| Crystal | Symmetry | System | Functional | Remark | Result |
|---|---|---|---|---|---|
| amorphous HfSiO4 network | - | reaction Hf-O + H2 → Hf-H + H-O of one molecule with one Hf-O bond, at one 1.94 Å bond picked for a low transition state and for a low product, with the attacked Hf bonded to 7 O, and the leaving O to 2 Hf at an angle of 122° to the bond, with the molecule beside it, before it reacts | r2SCAN+rVV10 | a learned potential made the glass; other bonds change too | net atomic charge on the attacked Hf (Bader) 2.64 e; Bader charge of the leaving oxygen -1.22 e; Bader charge on the attacking H atom of the molecule -0.03 e; Bader charge on the transferred H atom 0.04 e |
| gaseous Ru(O)H⁺ | - | triplet, cation of: hydridooxoruthenium | r2SCAN-D4//ωB97X-D3(BJ) | the singlet is spin-contaminated, so the true gap may differ much; a ground state's spin is unsure | E(singlet) − E(triplet) 0.16 eV |
| 180° polarization domain wall on the (010) plane of orthorhombic HfO2 (space group No. 29, Pca2_1) | - | reversed tetragonal pattern, in-register polar layers, locally Pbca, under -3% biaxial strain across the polar axis | PBEsol | not checked against measurements | wall energy -88.7 mJ/m²; barrier for rigid one-step wall motion, O staying in its cation tetrahedron 435.2 mJ/m²; change of P across the DW, with O remaining inside its cation tetrahedron 127.2 μC/cm² |
| α-quartz SiO2 | P3221 | Sn on Si's site next to a vacancy of O, charge +1, spin 1/2, about C1 symmetry, nucleus: O with 2 Si at 1.62 to 1.63 Å, 3.35 Å from the atom with the most spin | HSE06 | this charge is never the stable one | N_p↑ − N_p↓ in the atom's PAW sphere 0.006 electrons |
| cluster of 3 Ta atoms on graphene | - | lowest-energy 3D or upright configuration | r2SCAN+rVV10 | - | shortest Ta-Ta distance in the cluster 2.38 Å; closest contact with a surface C atom 2.42 Å; total Bader charge of the cluster 1.27 e; net Hirshfeld spin moment of the cluster 1.2 Bohr magnetons; cluster adhesion energy referenced to the unrelaxed gas-phase cluster in its supported shape (positive means bound) 2.36 eV |
| InGaZnO4 (amorphous, quench rate = 270 K/ps) | - | In atom (with a share of the trapped electrons; neighbours O at 2.09, 2.23, 2.31 and 2.59 Å; nearest metal Zn at 2.50 Å; 4.33 Å from the defect) at interstitial H (charge -1; as a hydroxyl; nearest metals Ga at 2.5 Å, Zn at 2.6 Å, Ga at 2.6 Å, In at 2.8 Å and Ga at 3.0 Å) | r²SCAN | not checked against measurements; a learned potential made the glass; metals trap two of the electrons, and in HSE06 such forms are almost never as stable as charge +1; includes a lasting rearrangement of the glass; without the cell's charged background, about 0.2 eV higher per unit of positive charge; with the core hole its sign may differ | In 1s binding energy shift in the initial-state approximation, relative to the In mean in the pristine film 0.14 eV; initial-state chemical shift of the In 1s XPS binding energy from the same atom's defect-free value -0.29 eV |
| ZrPdSi | Pnma, no. 62 | relaxed using the r2SCAN functional, b the shortest axis and c the longest | LAK | its Fermi surface is small, so slight doping could change this greatly | ballistic conductance per unit area across the (111) plane 0.0540 ×10¹⁵ S/m² |
| polar orthorhombic (Pca21) Hf0.5Zr0.5O2 with Fe on 6.25% of the cation sites and compensating vacancies on 1.56% of the O sites | - | relaxed lattice parameters and positions (zero stress), one Hf15Zr15Fe2O63 SQS, no configurational averaging | r2SCAN+rVV10 | not checked against measurements | average high-frequency dielectric constant ε_∞ 4.99 |